CoAg, thin (11-20)-oriented layer, slab thickness ca. 8 Å, Miller indices {110} in the underlying cubic lattice, Rh substitution at the outermost Ag positions
functional: PBE
magnetization M: 1.10 μ_B/atom